First-principles data

Crystal	Space group	Case	Functional	Remark	Result
Ta4W	-	(100) film, about 7 Å thick ({210} on the underlying cubic axes), with Mo for the outermost Ta	HISS	-	density of states within about 0.2 eV of the Fermi level 0.601 states/eV per atom
Ti5In	-	(010) film, about 12 Å thick, with Nb for the outermost Ti	LDA (VWN)	-	computed band gap 0.00 eV
MoPt (110) surface	Pmma, #51	7.0 Å film	HSEsol	doubtful: it includes the strain energy of another functional's geometry	surface energy 3.39 J/m²
Nb2Co2GaSb	I-42d, #122	-	GGA-PBEsol	-	formation energy -0.44 eV per atom
BaSrTl2I6	R3, #146	neutral barium on the thallium site (site 2 of 2), 30-atom cell	GGA-PBEsol	-	net spin moment of the cell 1 μB; largest spin moment on one atom 0.276 μB
LaPt3Au	Imm2, #44	-	GGA-PBEsol	-	transverse speed of sound in a polycrystal 1.147 km/s; elastic Debye temperature 145.1 K
AgCu2PS4	Pmn2_1, #31	substitutional gold on the copper site, 1 in 8	HSE06	-	computed widest gap near the Fermi level 2.559 eV; computed gap between filled and empty levels 2.559 eV
Ta3NbMo2	P4/mmm	(110) surface, 4.5 Å film	GGA-PBEsol	-	surface energy 2.81 J/m²
YInSe2	R-3m	Hf substituting for Y, 1 in 7	r²SCAN	doubtful: the moment doesn't fit the electron count, so bands are partly filled on this k-mesh	net spin moment of the cell 0.850 μB; largest spin moment on one atom 0.257 μB
Nb5Cu	P4/mmm, #123	-	PET-OMat-S (machine-learned potential)	-	elastic constant C44 18.58 GPa; Poisson's ratio (Hill average) 0.415; longitudinal speed of sound in a polycrystal 4.984 km/s; transverse speed of sound in a polycrystal 1.901 km/s; elastic Debye temperature 248.1 K
RbLaSe2	R-3m, #166	substitutional bromine on the selenium site, 3.12% Br	r²SCAN	-	lattice constant a 4.462 Å; lattice constant c 23.84 Å; mean distance from the doped site to its 3 nearest neighbours 3.235 Å; change in volume per atom -0.160 %
Hf4TiCN4	I4/m, #87	neutral nitrogen interstitial, 30-atom cell, from the pure elements	r²SCAN	-	formation energy 2.85 eV
La2WO6	P21/c	Cl substituting for O (site 2 of 3), 4.17% Cl	GGA-PBEsol	-	computed widest gap near the Fermi level 3.060 eV; computed gap between filled and empty levels 0.000 eV
ordered In0.6Al0.4P (010) surface	Cm, #8	8.1 Å film	r2SCAN+D4	-	surface energy 0.91 J/m²
Hf2PtNiGe2	Cm, #8	-	HSE06	-	volume 17.7 Å³ per atom
ZrRuPdGa	I-4m2, #119	neutral vacant ruthenium site, 32-atom cell	HSE06	-	density of states within about 0.4 eV of the Fermi level 0.307 states/eV per atom
TaPt (110) surface	Cmcm, #63	8.1 Å film	MACE-MPA-0 (machine-learned potential)	-	surface energy 2.01 J/m²
Pb3S2Se (010) surface	C2/c, #15	6.3 Å film	r²SCAN	-	work function 4.37 eV
PtPd3	P-6m2	-	WC	-	density of states within about 0.4 eV of the Fermi level 1.737 states/eV per atom
Y3Ag2Al (110) surface	P4/mmm, #123	10.1 Å film	LDA	-	density of states within about 0.2 eV of the Fermi level 0.974 states/eV per atom
MgLaNi2Ga2 (11-20) surface	P-3m1, #164	6.3 Å film	GGA-PBEsol	-	density of states within about 0.2 eV of the Fermi level 0.773 states/eV per atom
RuIr2Co	-	(100) film, about 8 Å thick ({110} on the underlying tetragonal axes)	r²SCAN	-	net magnetic moment 0.88 μB per atom
MgIrO4	Pnc2, #30	-	r²SCAN	-	density of states within about 0.4 eV of the Fermi level 0.659 states/eV per atom
Ga4NP2As	Cm, #8	substitutional carbon on the nitrogen site, 1 in 4	PET-OMAD-S+D3(BJ) (machine-learned potential)	-	substitution energy 2.03 eV
FrOsF6 (11-20) surface	R-3, #148	12.1 Å film	r²SCAN	-	ionization potential 7.25 eV
MgZr2In	P4/mmm, #123	substitutional tin on the indium site, 1 in 8	r2SCAN+SOC	doubtful: it includes the strain energy of another functional's geometry	substitution energy -0.39 eV
LaGa3	P6_3/mmc, #194	neutral lanthanum on the gallium site, 24-atom cell, Ga-rich	PET-MAD-S 1.6 (machine-learned potential)	-	formation energy 3.32 eV
LaScLu2S6	Pmn2_1, #31	-	PET-OMAD-S (machine-learned potential)	-	shear modulus (Hill average) 25.42 GPa; Young's modulus (Hill average) 66.91 GPa; highest zone-centre vibration of the computed cell 322.5 cm⁻¹; energy of mixing from LaLuS3 and ScLuS3 in the Pnma structure -0.853 meV/atom; Poisson's ratio (Hill average) 0.316; longitudinal speed of sound in a polycrystal 4.169 km/s
V2CdBr6	C2/m, #12	-	rVV10	not the ground state	shear modulus (Hill average) 11.56 GPa; Young's modulus (Hill average) 30.03 GPa; largest spin moment on one atom 2.652 μB; Poisson's ratio (Hill average) 0.299
TiMoSi4	C2/m, #12	-	r²SCAN	-	density of states within about 0.4 eV of the Fermi level 0.430 states/eV per atom
A15 V3Au	-	-	HSE06	-	density of states within about 0.4 eV of the Fermi level 0.820 states/eV per atom
wolframite nickel tungstate	-	substitutional phosphorus on the oxygen site (next to 1 Ni and 2 W), 1 in 16	optPBE-vdW	not the ground state; doubtful: it includes the strain energy of another functional's geometry	substitution energy 4.48 eV